{"compound": "the reaction SiH3CH3* → SiH2CH3* + H* on Si-terminated TaSi2(10-12) precovered with 7.9 CH3 per nm²", "system": "1.53 nm² cell", "method": "RPBE//rev-vdW-DF2", "remark": "the surface itself rearranges; the layer rearranges into a higher form than its reference, and a lower one may exist; an adsorbed state may be short-lived; the layer has a lower arrangement that the search missed; counts from the reactant's rearranged layer; the top may be too high, as its layer is in a higher form than the reactant's; only an estimate, as no saddle converged", "activation barrier for the back reaction starting from separately adsorbed products [eV]": 0.47}
{"compound": "reaction SiH3CH3* → CH3* + SiH3* on Si-terminated PtSi(011) (axes b < a < c) precovered with 5.1 F per nm²", "system": "slab area 1.58 × 10⁻¹⁴ cm² per cell", "method": "RPBE//rev-vdW-DF2", "remark": "the surface itself rearranges; the layer rearranges into a higher form than its reference, and a lower one may exist", "activation barrier for the back reaction starting from separately adsorbed products [eV]": 2.15}
{"compound": "reaction NH* → H* + N* on Al/Co-terminated CoAl(110) precovered with 6.6 Al(CH3) per nm²", "system": "slab area 0.91 × 10⁻¹⁴ cm² per cell", "method": "rev-vdW-DF2", "remark": "this method missed its lab check on clean surfaces' barriers; the barrier may be too high, as the path starts above the reactants' lowest state; the layer rearranges into a higher form than its reference, and a lower one may exist", "activation barrier for the back reaction starting from separately adsorbed products [eV]": 1.50, "change in transition-state energy from the clean surface, with both energies relative to the gas [eV]": 1.09}
{"compound": "SiH2Cl2* dissociating into SiH2Cl* and Cl* on Ru/Si-terminated RuSi (CsCl type) (110) precovered with 3.1 PF3 per square nanometre", "system": "slab area 0.97 × 10⁻¹⁴ cm² per cell", "method": "r2SCAN+rVV10//rev-vdW-DF2", "remark": "the same calculation in rev-vdW-DF2 missed its lab check on clean surfaces' barriers; the barrier may be too high, as the path starts above the reactants' lowest state", "activation barrier for the back reaction starting from separately adsorbed products [eV]": 0.73, "saddle-point energy with respect to the gaseous reactant [eV]": -0.62, "change in transition-state energy from the clean surface, with both energies relative to the gas [eV]": 0.25}
{"compound": "reaction cyclo[CCCHCHCHCH]* → cyclo[CCCCHCHCH]* + H* on Si-terminated tetragonal WSi2(112) precovered with 14.5 Si per nm²", "system": "slab area 1.24 × 10⁻¹⁴ cm² per cell", "method": "rev-vdW-DF2", "remark": "this method missed its lab check on clean surfaces' barriers; the surface itself rearranges; the layer rearranges into a lower form than its reference; the barrier may be far too high, as the path may not begin at the reactant's lowest pose; the search may have missed a lower arrangement of the layer", "activation barrier for the back reaction starting from separately adsorbed products [eV]": 1.87}
{"compound": "CH3C(CH2)N(ads) → CH3CN(ads) + CH2(ads) on CoSi2(111) (Si termination, N precoverage 5.4 nm⁻²)", "system": "slab area 1.12 × 10⁻¹⁴ cm² per cell", "method": "RPBE//rev-vdW-DF2", "remark": "the surface itself rearranges; the layer rearranges into a lower form than its reference; the layer has a lower arrangement that the search missed; the barrier may be too high, as the path starts above the reactants' lowest state; may include a further rebuilding of the surface; the layer is metastable", "activation barrier for the back reaction starting from separately adsorbed products [eV]": 1.19}
{"compound": "reaction H2* → 2 H* on Al-terminated Al3Ti(110) precovered with 21.4 H per nm²", "system": "slab area 1.4 × 10⁻¹⁴ cm² per cell", "method": "optB88-vdW//rev-vdW-DF2", "remark": "the same calculation in rev-vdW-DF2 missed its lab check on clean surfaces' barriers; the surface itself rearranges; the barrier may be too high, as the path starts above the reactants' lowest state; the layer rearranges into a higher form than its reference, and a lower one may exist; DFT didn't follow the whole path", "activation barrier for the back reaction starting from separately adsorbed products [eV]": 1.42}
{"compound": "dissociation of SiH2Cl2* into SiH2Cl* and Cl* on the Si-terminated NbSi2(10-12) surface precovered with 13.7 Si atoms/nm²", "system": "slab area 1.53 × 10⁻¹⁴ cm² per cell", "method": "RPBE//rev-vdW-DF2", "remark": "the surface itself rearranges; the layer has a lower arrangement that the search missed", "activation barrier for the back reaction starting from separately adsorbed products [eV]": 1.93}
{"compound": "elementary step N2O* → N2* + O* on Cl-covered Mo(110) with 8.9 preadsorbed Cl atoms per nm²", "system": "slab area 1.12 × 10⁻¹⁴ cm² per cell", "method": "r2SCAN+rVV10//rev-vdW-DF2", "remark": "the same calculation in rev-vdW-DF2 missed its lab check on clean surfaces' barriers; the layer rearranges into a higher form than its reference, and a lower one may exist; the barrier may be far too high, as the path may not begin at the reactant's lowest pose", "activation barrier for the back reaction starting from separately adsorbed products [eV]": 3.37}
{"compound": "Ir(CH2CHCH)* → Ir* + CH2CHCH* on the Al/Ir-terminated IrAl(110) surface with 5.9 Al(CH3) nm⁻² preadsorbed", "system": "slab area 1.02 × 10⁻¹⁴ cm² per cell", "method": "optB88-vdW//rev-vdW-DF2", "remark": "the same calculation in rev-vdW-DF2 missed its lab check on clean surfaces' barriers; the saddle is mainly another motion than the bond's breaking", "activation barrier for the back reaction starting from separately adsorbed products [eV]": 1.06}
{"compound": "Cl transfer to the surface (NiCl2* → NiCl* + Cl*) on the Si-terminated NiSi2(111) slab with a preadsorbed I layer of 6.1 atoms nm⁻²", "system": "slab area 1.15 × 10⁻¹⁴ cm² per cell", "method": "rev-vdW-DF2", "remark": "this method missed its lab check on clean surfaces' barriers; an adsorbed state may be short-lived; further bonds break past the saddle", "activation barrier for the back reaction starting from separately adsorbed products [eV]": 0.40}
{"compound": "H transfer to the surface (SiHI2* → SiI2* + H*) on the Si-terminated Mo3Si(110) slab with a preadsorbed Cl layer of 4.4 atoms nm⁻²", "system": "slab area 1.35 × 10⁻¹⁴ cm² per cell", "method": "rev-vdW-DF2", "remark": "this method missed its lab check on clean surfaces' barriers", "activation barrier for the back reaction starting from separately adsorbed products [eV]": 0.19}
{"compound": "reaction of adsorbed HCOOH with adsorbed F to give adsorbed HCOO and adsorbed HF on Rh(111) pre-covered with 9.9 F atoms per nm²", "system": "slab area 1.01 × 10⁻¹⁴ cm² per cell", "method": "rev-vdW-DF2", "remark": "this method missed its lab check on clean surfaces' barriers; an adsorbed state may be short-lived; only an estimate, as no saddle converged", "activation barrier for the back reaction starting from separately adsorbed products [eV]": 1.31}
{"compound": "loss of cyclo[CH2CHCHCHCHCH] from adsorbed Ru(cyclo[CH2CHCHCHCHCH]), leaving adsorbed Ru and adsorbed cyclo[CH2CHCHCHCHCH], on ruthenium(10-15) covered beforehand with 11.8 O per nm²", "system": "slab area 1.35 × 10⁻¹⁴ cm² per cell", "method": "rev-vdW-DF2", "remark": "this method missed its lab check on clean surfaces' barriers; the layer rearranges into a higher form than its reference, and a lower one may exist; an adsorbed state may be short-lived; the barrier may be too high, as the path starts above the reactants' lowest state; the search may have missed a lower arrangement of the layer; a lower path may have been missed; only an estimate, as no saddle converged", "activation barrier for the back reaction starting from separately adsorbed products [eV]": 1.44}
{"compound": "reaction Si3H8* → SiH3SiH2* + SiH3* on Si-terminated IrSi(011) (axes b < a < c) precovered with 7.6 Si per nm²", "system": "slab area 1.57 × 10⁻¹⁴ cm² per cell", "method": "RPBE//rev-vdW-DF2", "activation barrier for the back reaction starting from separately adsorbed products [eV]": 1.81, "saddle-point energy with respect to the gaseous reactant [eV]": 1.07}
{"compound": "dissociation of adsorbed CuCl into Cu and Cl on the Al-terminated (001) surface of θ-CuAl2 at a C2H5 precoverage of 6.2 nm⁻²", "system": "slab area 1.46 × 10⁻¹⁴ cm² per cell", "method": "rev-vdW-DF2", "remark": "this method missed its lab check on clean surfaces' barriers; the surface itself rearranges; the layer rearranges into a lower form than its reference; an adsorbed atom has sunk below the surface; the layer has a lower arrangement that the search missed", "activation barrier for the back reaction starting from separately adsorbed products [eV]": 1.23}
{"compound": "reaction Ni(CH2CHCH2)(Cp)* → Ni(cyclo[CCHCHCHCH])(CH2CHCH2)* + H* on Al/Ni-terminated NiAl(110) precovered with 12.8 Al per nm²", "system": "slab area 0.94 × 10⁻¹⁴ cm² per cell", "method": "RPBE//rev-vdW-DF2", "remark": "the surface itself rearranges; an adsorbate's ring lies on the surface, and has nearly left its metal; an adsorbed state may be short-lived; a lower path, on which other bonds change too, may exist", "activation barrier for the back reaction starting from separately adsorbed products [eV]": 2.16}
{"compound": "the reaction Si2H6* → SiH3SiH2* + H* on Co/Si-terminated CoSi(100) precovered with 1.9 (Cp) per nm²", "system": "1.56 nm² cell", "method": "rev-vdW-DF2", "remark": "this method missed its lab check on clean surfaces' barriers", "activation barrier for the back reaction starting from separately adsorbed products [eV]": 0.67, "saddle-point energy with respect to the gaseous reactant [eV]": -2.14}
{"compound": "surface reaction SiH2Cl2* ⟶ SiHCl2* + H* over Si-terminated MnP-type RhSi (011) (b < a < c) bearing 12.6 Si per nm² of precoverage", "system": "slab area 1.58 × 10⁻¹⁴ cm² per cell", "method": "RPBE//rev-vdW-DF2", "remark": "the search may have missed a lower arrangement of the layer", "activation barrier for the back reaction starting from separately adsorbed products [eV]": 1.34, "saddle-point energy with respect to the gaseous reactant [eV]": 0.84}
{"compound": "reaction SiH3CH3* → SiH2CH3* + H* on Ni/Si-terminated NiSi(111) precovered with 1.9 (Cp) per nm²", "system": "slab area 1.54 × 10⁻¹⁴ cm² per cell", "method": "optB88-vdW//rev-vdW-DF2", "remark": "the same calculation in rev-vdW-DF2 missed its lab check on clean surfaces' barriers", "activation barrier for the back reaction starting from separately adsorbed products [eV]": 1.59}
{"compound": "reaction Ru(acac)2* → Ru(acac)* + acac* on Al-terminated RuAl(100) precovered with 7.4 Al per nm²", "system": "1.61 nm² cell, acac: acetylacetonate", "method": "RPBE//rev-vdW-DF2", "remark": "the surface itself rearranges", "activation barrier for the back reaction starting from separately adsorbed products [eV]": 1.58}
{"compound": "reaction AlH(CH3)2* → Al(CH3)2* + H* on Al-terminated γ-TiAl(110) precovered with 8.8 Cl per nm²", "system": "slab area 1.37 × 10⁻¹⁴ cm² per cell", "method": "r2SCAN+rVV10//rev-vdW-DF2", "remark": "the same calculation in rev-vdW-DF2 missed its lab check on clean surfaces' barriers; the surface itself rearranges; the layer rearranges into a lower form than its reference; an adsorbed state may be short-lived; the layer has a lower arrangement that the search missed; counts from the reactant's rearranged layer; the top may be too high, as its layer is in a higher form than the reactant's; the search may have missed a lower arrangement of the layer; may include a further rebuilding of the surface; the layer is metastable; the slab's lower magnetic state isn't used", "activation barrier for the back reaction starting from separately adsorbed products [eV]": 0.73}
{"compound": "iodine loss from adsorbed SiH2I2 (SiH2I2* → SiH2I* + I*) on the Si-terminated C54-TiSi2(111) slab carrying 3.7 preadsorbed N(CH3)2/nm²", "system": "slab area 1.36 × 10⁻¹⁴ cm² per cell", "method": "optB88-vdW//rev-vdW-DF2", "remark": "the same calculation in rev-vdW-DF2 missed its lab check on clean surfaces' barriers; the layer rearranges into a higher form than its reference, and a lower one may exist", "activation barrier for the back reaction starting from separately adsorbed products [eV]": 1.05}
{"compound": "AlH(CH3)2(ads) → AlH(CH3)(ads) + CH3(ads) on Al3Ta(110) (Al termination, I precoverage 5.7 nm⁻²)", "system": "slab area 1.4 × 10⁻¹⁴ cm² per cell", "method": "optB88-vdW//rev-vdW-DF2", "remark": "the same calculation in rev-vdW-DF2 missed its lab check on clean surfaces' barriers; the layer rearranges into a higher form than its reference, and a lower one may exist; an adsorbed state may be short-lived; only an estimate, as no saddle converged; further bonds break past the saddle", "activation barrier for the back reaction starting from separately adsorbed products [eV]": 0.07}